Computed values

When the (11-20) surface of TaNb2VC2 (space group P3m1) (4.6 Å film) is calculated with r2SCAN+SOC (remark: doubtful: it includes the strain energy of another functional's geometry), the surface energy σ is 3.26 J/m².
When Bi1 La1 Pd6 (space group P4/mmm) is calculated with r²SCAN, the density of states within about 0.4 eV of the Fermi energy is 0.353 states/eV per atom.
We ran r²SCAN on the point defect V_{Ag}× (next to 5 Ag and 7 Pd) in Ag5 Pd7 (space group Pmm2) (36-atom cell) and found that its mean outward relaxation of the nearest neighbours around the defect is -0.043 Å and its largest displacement of a host atom is 0.148 Å.
When As3 Fe5 Sb1 (space group Imm2) is calculated with r²SCAN, the density of states within about 0.4 eV of the Fermi energy is 0.644 states/eV per atom, the spin polarization near the Fermi level is -38.17 %, the largest atomic spin magnetic moment is 2.841 μB and the ΔE_mix vs. Imm2 Fe5Sb4 and Imm2 Fe5As4 is 20.51 meV per atom.
We ran PBEsol on La4PdPt3P2As2O4 (space group Fmm2) and found that its density of states within about 0.4 eV of the Fermi energy is 0.413 states/eV per atom.
We ran LDA on a neutral In vacancy (site 8 of 8) in In8P3As4Sb (space group R3m) (48-atom cell) (remark: doubtful: the moment doesn't fit the electron count, so bands are partly filled on this k-mesh) and found that its net spin magnetic moment per cell is 1.869 μB and its largest atomic spin magnetic moment is 0.609 μB.
We ran PBEsol on ordered LuMo0.5W0.5N3 (space group R3) and found that its cell volume per atom is 11.9 Å³/atom.
We ran CAM-B3LYP on the point defect V_{Mg}× (site 2 of 2) in Cd1 Mg2 O6 Te1 (space group R3) (40-atom cell) and found that its theoretical largest spacing between adjacent energy levels near the Fermi level is 3.854 eV, its theoretical energy gap between occupied and unoccupied states is 2.636 eV, its net spin magnetic moment per cell is 2 μB and its largest atomic spin magnetic moment is 0.498 μB.
We ran BEEF-vdW on the point defect As_{Zn} in Te1 Zn1 (space group F-43m) (1 in 27) (remark: doubtful: the moment doesn't fit the electron count, so bands are partly filled on this k-mesh) and found that its net spin magnetic moment per cell is 0.748 μB and its largest atomic spin magnetic moment is 0.174 μB.
When ordered Hg0.5Mg0.25Zn0.25Se (space group I-4) is calculated with HSE12s, the theoretical energy band gap is 1.45 eV.
We ran r²SCAN on Ba1 Pd2 Sr2 (space group Cmc21) and found that its density of states within about 0.2 eV of the Fermi energy is 0.455 states/eV per atom.
When the point defect Se_{Sn}× (site 2 of 2) in Se8 Sn3 Ta1 (space group P-3m1) (36-atom cell) is calculated with HSE06+D3(BJ), the density of states within about 0.4 eV of the Fermi energy is 0.165 states/eV per atom.
We ran LDA on Sr4Ni4Sn2SiGe5 (space group Cm) (remark: doubtful: it includes the strain energy of another functional's geometry) and found that its ΔE_mix vs. Cm Sr2Ni2SnSi3 and Cm Sr2Ni2SnGe3 is 6.963 meV per atom.
We ran r²SCAN on Hf1 Pt1 Si2 (space group Pmn21) and found that its cell volume per atom is 15.4 Å³/atom.
We ran SevenNet-l3i5 (machine-learned potential) on Hf1 La1 N3 Nb1 (space group P21/m) and found that its E_f is -1.43 eV atom⁻¹.
We ran MS-PBEl on Al1 Ca1 Cu1 Zn1 (space group R3m) (remark: doubtful: it includes the strain energy of another functional's geometry) and found that its E_f is -0.24 eV atom⁻¹.
When Co6 Fe1 Pd2 (space group C2/m) is calculated with r²SCAN, the average distance from Pd to its 12 nearest neighbors is 2.612 Å.
When Sc1 Se2 Y1 (space group P4/mmm) is calculated with r2SCAN+SOC, the density of states within about 0.4 eV of the Fermi energy is 0.602 states/eV per atom.
We ran r2SCAN+SOC on Cu2 Hg1 Se1 Si1 Te3(010) surface (space group Cm) (4.3 Å film) (remark: doubtful: the cells may differ in a second way, such as a distortion that only some of them made, so their differences needn't come from the stated change) and found that its theoretical direct gap Eg,dir is 1.275 eV.
We ran HSE06 on the point defect Ge_{C}× (site 1 of 4) in ordered Ge1.75Si0.25C (space group P3m1) (36-atom cell, from the pure elements) (remark: doubtful: it includes the strain energy of another functional's geometry) and found that its defect formation energy is -0.78 eV.
We ran r²SCAN on the point defect Br_{Te} (8-fold site) in Ni6 Sb1 Te2 (space group I4mm) (1 in 8) and found that its unit-cell edge length a is 3.796 Å, its cell length c is 18.90 Å, its average distance from the dopant site to its 8 nearest neighbors is 2.647 Å and its change in average atomic volume is -0.150 %.
When Ag1 La1 S1 Sr1 Te2(010) surface (space group Cmcm) (21.6 Å film) is calculated with WC, the E_vac − E_CBM is 2.54 eV.
We ran r2SCAN+SOC on the point defect Bi_{Sb}× in Bi1 Sb1 Sc2 (space group R-3m) (28-atom cell) and found that its density of states within about 0.4 eV of the Fermi energy is 0.196 states/eV per atom.
When the point defect Si_{Al} (site 2 of 5) in Al5 Ga3 N7 P1 (space group P3m1) (1 in 15) is calculated with HISS, the theoretical energy gap between occupied and unoccupied states is 0.000 eV and the largest atomic spin magnetic moment is 0.056 μB.
When ordered In0.5Ga0.5P(11-20) surface (space group P3m1) (8.0 Å film) is calculated with vdW-DF-cx, the E_vac − E_CBM is 3.62 eV.
When Br4 I2 Rb2 Ti1(010) surface (space group C2/m) (3.7 Å film) is calculated with N12-SX, the theoretical direct gap Eg,dir is 2.495 eV.
When a sheet of NbSe2I2 is calculated with SCAN+rVV10, the theoretical largest spacing between adjacent energy levels near the Fermi level is 1.381 eV and the theoretical energy gap between occupied and unoccupied states is 1.381 eV.
When Al3 Fe4 V1 (space group P4/mmm) is calculated with PBEsol+DMFT, the largest screened d-shell local moment in the paramagnetic phase is 0.598 μB and the largest instantaneous d-shell moment m_inst is 1.792 μB.
When RbLi2AcBi2 (space group P-3m1) is calculated with PBEsol, the E_f is -0.69 eV atom⁻¹.
We ran r²SCAN on Al9 As2 Ge1 In2 Sb10 (space group P3m1) (middle pair) and found that its unit-cell edge length a is 8.757 Å, its cell length c is 21.31 Å and its shortest Ge–Ge distance is 6.194 Å.
When the point defect V_{Au}× (next to 4 Au, 3 Cu and 5 Pd) in Au4 Cu1 Pd3 (space group C2/m) (32-atom cell) is calculated with PBEsol (remark: doubtful: the average over energy may be far from the value at the Fermi level itself, and can even change the other way), the density of states within about 0.4 eV of the Fermi energy is 0.652 states/eV per atom.
In the lab, MgMoO4 (C2/m) shows a formation enthalpy of -329.9 kcal/mol (298 K). We ran r2SCAN+rVV10 on beta-MgMoO4 (space group C2/m) (remark: doubtful: it includes the strain energy of another functional's geometry) and found that its E_f is -2.51 eV atom⁻¹.